Calculated properties

[TASK] Si dangling bond (two C, one N back bonds) with the Si exchanged for Al, near the nitrided SiO2–4H-SiC(11-20) interface, depth 0.7 Å in 4H-SiC, interface 2 (remark: one site in one model; one charge is only metastable; the same calculation in HSE06 missed its lab check): transition level above valence band of 4H-SiC (+1/0) = -1.98 eV